crystal; symmetry; system; theory; remark; result
cubic TaCo7; Fm-3m, No. 225; hafnium dopant on a tantalum site (HfTa), sublattice concentration 1/4; BEEF-vdW; doubtful: it includes the strain energy of another functional's geometry; ΔE_sub -0.11 eV
monoclinic NiAg2Cu4; Cm, No. 8; -; MACE-MPA-0 (machine-learned potential); -; K_0 122 GPa
MgLuAlO4; R3m; (11-20) surface, 5.0 Å film; optB88-vdW; -; calculated direct band gap 3.280 eV
orthorhombic La2Pd3AgP4; C222, No. 21; gold dopant on a palladium site (AuPd) (4-fold site), sublattice concentration 1/9; PBEsol; -; ΔE_sub 0.80 eV
triclinic CuNbO3; P-1, No. 2; zinc dopant on a copper site (ZnCu), sublattice concentration 1/6; r2SCAN; doubtful: a label or description may not fit the structure that was computed; mean dopant–neighbour distance over the 3 closest atoms 1.956 Å
Y2Pt2Bi; P4/mbm; neutral Y-on-Pt antisite, 30-atom cell; rev-vdW-DF2; doubtful; average DOS within approximately ±0.4 eV of the Fermi level 0.485 states/eV per atom
tetragonal Ca2Zn4Ga3Si; P-4m2, No. 115; silver dopant on a zinc site (AgZn) (site 3 of 3), sublattice concentration 1/12; HISS; doubtful; average DOS within approximately ±0.4 eV of the Fermi level 0.261 states/eV per atom
monoclinic PdNi (001) surface; C2/m, No. 12; t_film = 13.0 Å; PBEsol; -; "average nearest-neighbor distance 2.503 Å; geometric slab thickness excluding atomic radii 11.50 Å; closest atom–atom distance 2.455 Å"
rhombohedral MgVN2 (11-20) surface; R-3m, No. 166; t_film = 7.2 Å; r2SCAN+D3(BJ)-ATM; -; E_vac − E_F 3.70 eV
A15 V3Au; -; gallium dopant on a vanadium site (Ga_V), sublattice concentration 1/24; PBEsol; -; average DOS within approximately ±0.4 eV of the Fermi level 1.289 states/eV per atom
tetragonal Co4Pt4Ni; I4/mmm, No. 139; silver dopant on a platinum site (AgPt), sublattice concentration 1/12; PBEsol+DMFT; -; "maximum PM-phase persistent d-shell moment 1.277 Bohr magnetons; largest instantaneous d-shell magnetic moment 1.787 Bohr magnetons"
monoclinic Zn7S2Se5; Cm, No. 8; neutral zinc-site vacancy (VZn) (site 6 of 7), vs. pure elements, 42 atoms/cell; PET-OMat-S+D3(BJ) (machine-learned potential); -; formation energy 3.60 eV
monoclinic Zr6NbMoC8; C2/m, No. 12; neutral zirconium-site vacancy (VZr) (site 2 of 3), vs. pure elements, 48 atoms/cell; HSE06; doubtful: it includes the strain energy of another functional's geometry; formation energy 10.00 eV
hexagonal La3HfBi5; P63/mcm, No. 193; tantalum dopant on a hafnium site (TaHf), sublattice concentration 1/4; r2SCAN+SOC; doubtful: it includes the strain energy of another functional's geometry; ΔE_sub 1.52 eV
C49 HfGe2 (110) surface; -; t_film = 3.7 Å; PBEsol; -; average DOS within approximately ±0.2 eV of the Fermi level 0.780 states/eV per atom
tetragonal ordered Mg0.5Hg0.5Se; I-42d, No. 122; silver dopant on a magnesium site (AgMg), sublattice concentration 1/10; PBEsol; -; ΔE_sub 3.02 eV